formula; symmetry; system; theory; mean Fermi velocity [10⁵ m/s]; largest spin moment on one atom [μB]
MgEu; Pm-3m; uniaxial strain ε = -3% along [001]; r2SCAN; 2.533; 6.567